First-principles data

According to PBEsol ΔSCF on r2SCAN+rVV10 geometries, a surface Ru atom (bonded to 9 Ru, and to S of the adsorbate; 0.1 Å above the adsorbate-free surface's top heavy atom; one of 2 alike) beside intact adsorbed MeSH on uncovered (0001) face of ruthenium (areal coverage of 0.99 per square nanometer) (remark: its lab check passed, but had no case like this; at best metastable, as a reacted form is lower) has an EB(Ru 3d5/2) (EF = 0, calibrated to one experimental line) of 279.77 eV and a Ru 3d5/2 binding energy shift relative to the substrate peak of -0.22 eV.